{"formula": "an O vacancy with added H near the interface of amorphous SiO2 on amorphous InGaZnO4", "case": "1.3 Å into the amorphous InGaZnO4 from interface 1", "xc": "HISS", "remark": "one site in one model; the glass itself may hold the carrier; the passivant doesn't stay bonded at the defect; includes a wider rearrangement of the stack; the same calculation in HSE06 missed its lab check", "thermodynamic transition level ε(+3/+1) relative to the valence band maximum of amorphous InGaZnO₄ [eV]": 3.31}
{"formula": "N_O-F complex near the a-Al₂O₃/a-InGaZnO₄ interface", "case": "in the amorphous InGaZnO₄, 6.5 Å away from interface 1", "xc": "r2SCAN meta-GGA", "remark": "one site in one model; a metastable level in HSE06; the glass itself may hold the carrier; includes a wider rearrangement of the stack; an unsure charge correction; its depth differs with its charge; the same calculation in HSE06 missed its lab check", "thermodynamic transition level ε(+4/+3) relative to the valence band maximum of amorphous InGaZnO₄ [eV]": 1.45}